The reaction C2H2N3* + H2O → triazole + OH* at a full inhibitor layer of 1,2,4-triazole (bound by triazole + NH2* → C2H2N3* + NH3; 3.4 per nm²) on a-Si3N4 with 4.3 NH2/nm² and 4.3 NH/nm² (surface cell area 1.16 nm²) was studied in r²SCAN+rVV10 (remark: its edge-sharing tetrahedra may be unusually reactive; one patch of a glass that a learned potential made; the slab has a lower form), where its interatomic distance across the newly formed H–N bond in the relaxed product equals 1.02 Å and its interatomic distance across the newly formed O–Si bond in the relaxed product equals 1.65 Å.